Simulation summary

a single Ta adatom on W(110) under 1.5% of biaxial compression
functional: RPBE
remark: the same calculation in r2SCAN+rVV10 missed its lab check on metal adatoms
adsorption energy from the free atom (negative if bound): -6.686 eV

one adsorbed In atom on an Ir(111) substrate
functional: RPBE
remark: the same calculation in r2SCAN+rVV10 missed its lab check on metal adatoms
adsorption energy from the free atom (negative if bound): -2.819 eV

one adsorbed Ge atom on an Rh(111) substrate
functional: RPBE
remark: not checked against measurements
adsorption energy from the free atom (negative if bound): -4.568 eV